Calculated properties

atomic F adsorbed on bare anatase TiO2(101), coverage 0.86 per nm² by r²SCAN+rVV10 (remark: not checked against measurements) -> adsorption energy, defined as E(adsorbate/surface) − E(surface) − E(free adsorbate) -1.91 eV, adsorption energy per half F2 molecule consumed, free F2 as reference -1.04 eV